compound & system & theory & calculated E_g [eV] \\
\hline
Au2Ag12In5 & (100) film, about 13 Å thick (on the ordered crystal's own axes) & r²SCAN & 0.00 \\